First-principles data

Crystal  Symmetry  System  Method  Remark  Result  observed
PdPtSe2S2  P-1  -  DFT (PBE)  doubtful: it includes the strain energy of another functional's geometry  formation energy -0.25 eV per atom  -
SnPtS2Se2  P2/m  sheet, 1 layer  rev-vdW-DF2  -  hole mass (harmonic mean over directions) 0.513 m_e  -
theta-TaN  -  nitrogen-site oxygen (ON), 25% O  DFT (PBE)  -  density of states within about 0.4 eV of the Fermi level 0.334 states/eV per atom  -
Ga4AlAs5  Cm  neutral arsenic vacancy (VAs) (site 5 of 5), 30-atom cell  AM05  -  calculated widest gap near the Fermi level 0.431 eV; calculated gap between filled and empty levels 0.000 eV  Al0.2Ga0.8As (alloy, F-43m): band gap 1.7 eV (film, host layers of quantum well solar cell)
Cd3Zn2S2Se3  Cm  -  DFT (PBE)  -  volume 25.6 Å³ per atom  -
Hf5Zr  P-6m2  -  PET-MAD-S 1.6 (machine-learned potential)  -  elastic constant C44 38.52 GPa  -
Ba4ZrSn3P4Cl4  -  sheet  DFT (PBE)  -  density of states within about 0.4 eV of the Fermi level 0.344 states/eV per atom  -
RuIr5  C2/m  (100) slab, 6.6 Å film  DFT-LDA  -  surface energy 2.91 J/m²  -
Ni2B  I4/mcm  -  DFT (PBEsol)  -  density of states within about 0.4 eV of the Fermi level 0.657 states/eV per atom  -
Zn2SSe  R3m  Cl substituting for Se, 1 in 7  revPBE+U  -  calculated widest gap near the Fermi level 1.779 eV; calculated gap between filled and empty levels 0.000 eV  -
CuYOS  R3m  (11-20) slab, 5.7 Å film  DFT (PBEsol)  -  surface energy 0.97 J/m²  -
Al3P2As  I-4m2  (100) slab, 3.9 Å film  HSE06@PBE  -  electron affinity 3.45 eV  -
Ge3Si3N8  C2  Ga substituting for Si (site 2 of 2), 1 in 6  DFT (PBE)  doubtful: it includes the strain energy of another functional's geometry  substitution energy 2.61 eV  -
Ga2AlAs3  Imm2  -  DFT (PBE)  doubtful: it includes the strain energy of another functional's geometry  formation energy -0.39 eV per atom  -
KAuS  Cmcm  (100) slab, 9.4 Å film  WC  -  calculated band gap 1.99 eV  -
α-SnO  P4/nmm  In substituting for Sn, 6.25% In  r2SCAN+D3(BJ)  -  density of states within about 0.4 eV of the Fermi level 0.083 states/eV per atom  -
SrPd2As2  I4/mmm  (100) slab, 4.4 Å film  PBE+rVV10L  doubtful: it includes the strain energy of another functional's geometry  surface energy 0.84 J/m²  -
HfZrO4  Cmmm  -  r2SCAN meta-GGA  -  formation energy -3.81 eV per atom  -
SnPtS4  Imma  (110) slab, 10.2 Å film  DFT (PBE)  -  electron affinity 5.16 eV  -
Zn2GeS4  I-42m  (101) slab, 14.0 Å film  HSE06@PBE  -  calculated smallest direct gap 3.681 eV  -
WMoO6  P4mm  neutral oxygen vacancy (VO) (next to 1 Mo), 32-atom cell  DFT (PBEsol)  doubtful  net spin moment of the cell 0.444 μB; largest spin moment on one atom 0.152 μB  -
LaPd2Al2  P4/nmm  (100) surface, 4.4 Å film  DFT (PBE)  -  work function 3.70 eV  -
HgZnBiBr  P3m1  (11-20) slab, 4.7 Å film  DFT (PBEsol)  -  ionization potential 5.01 eV  -
half-Heusler ScPdSb  F-43m  (110) slab, 11.1 Å film  DFT (PBEsol)  -  work function 3.94 eV  -